Computed values

Task: estimate the r²SCAN ΔSCF on r²SCAN+rVV10 geometries result for a surface Al atom (bonded to 3 N, and to N of the adsorbate; 1.7 Å below the adsorbate-free surface's top heavy atom) beside intact adsorbed pyridine on F-covered AlN(0001) (3 F per 4 topmost Al) (1.00 nm⁻² coverage) (remark: its lab check passed, but had no case like this; the slab has an unscreened polarization field; the slab's own field lowers the top's lines by roughly 0.55 eV against the substrate's; a bond of the surface opens).
Answer: aluminum 2p3/2 core-electron binding energy shift (ΔCEBE) from the same level in the substrate 0.01 eV and ΔBE_initial(Al 2p3/2) vs. substrate peak -0.11 eV

Q: What does PBEsol ΔSCF on r²SCAN+rVV10 geometries give for an Al atom (bonded to 2 C and Cl, and to O of the surface) of intact adsorbed AlMe2Cl on anatase TiO2(001) hydroxylated to 4.7 terminal OH groups/nm² (0.78 nm⁻² coverage) (remark: not checked against measurements; the real surface's full reconstruction is left out; at best metastable, as a reacted form is lower)?
A: The Al 2p3/2 BE shift from the vapor-phase Me2AlCl value for Al with bonds to 2 C and Cl is -2.15 eV.

Q: What does r²SCAN ΔSCF on r²SCAN+rVV10 geometries give for a surface Al atom (bonded to 4 O, and to O of the adsorbate; 1.8 Å below the adsorbate-free surface's top heavy atom) beside intact adsorbed BuPO3H2 on amorphous Al2O3 with 7.2 OH groups/nm² (0.45 nm⁻² coverage) (remark: its lab check passed, but had no case like this; one small patch, and a learned potential made the glass; the surface is metastable, as it has a lower form)?
A: The aluminum 2p3/2 core-electron binding energy shift (ΔCEBE) from the same level in the substrate is 0.64 eV, the ΔBE_initial(Al 2p3/2) vs. substrate peak is 0.49 eV and the Al 2p3/2 core-level shift from the substrate line (final-state part only) is 0.15 eV.

Task: estimate the r²SCAN ΔSCF on r²SCAN+rVV10 geometries result for an Al atom (in C4H10AlO; bonded to O and C, and to Cl of the surface) of reacted AlMe2(OiPr) (split into C4H10AlClO (with Cl from the slab, with no bond to the surface) and CH3 (on Si)) on Si(111), with one Cl on each top Si atom (coverage 0.87 per nm²) (remark: not checked against measurements; other products may be lower).
Answer: Al 2p3/2 XPS chemical shift with respect to Al bound to O and 2 C in gas-phase dimethylaluminium isopropoxide 0.24 eV, initial-state part of the Al 2p3/2 shift (relative to Al bonded to O and 2 C in gaseous AlMe2(OiPr)) 1.29 eV and final-state shift ΔE_f of the Al 2p3/2 level relative to Al bonded to O and 2 C in gaseous Me2Al(O-i-Pr) -1.05 eV

Task: estimate the HSE06 ΔSCF on r²SCAN+rVV10 geometries result for an Al atom (in AlCl2; bonded to 2 Cl, and to 2 O of the surface) of the adsorbed product of the step O-H* + AlCl3 → O-AlCl2* + HCl on Ge(100)-2×1 surface saturated with H–Ge–Ge–OH dimers, all oriented the same way within a row (0.78 nm⁻² coverage) (remark: not checked against measurements; the product may have lower forms).
Answer: Al 2p3/2 chemical shift referenced to the aluminum atom bonded to 3 Cl in the free AlCl3 molecule -3.63 eV

Q: What does PBEsol ΔSCF on r²SCAN+rVV10 geometries give for an Al atom (bonded to 3 C, and to 3 W of the surface) of intact adsorbed AlEt3 on clean W(110) surface (0.88 nm⁻² coverage) (remark: not checked against measurements; at best metastable, as a reacted form is lower)?
A: The core-level Al 2p3/2 binding-energy shift (relative to Al bonded to 3 C in gaseous AlEt3, after adding the adsorbate-free surface's work function) is -1.60 eV.

Q: What does PBEsol ΔSCF on r²SCAN+rVV10 geometries give for an Al atom (bonded to 2 C and 2 Cl) of intact adsorbed [AlMe2Cl]2 on α-cristobalite SiO2(101) surface with 4.9 single silanol groups per nm² (0.61 nm⁻² coverage) (remark: not checked against measurements; partly dissociated, with a bond stretched by over 18%)?
A: The core-level Al 2p3/2 binding-energy shift (relative to Al bonded to 2 C and 2 Cl in gaseous [AlMe2Cl]2) is -0.83 eV.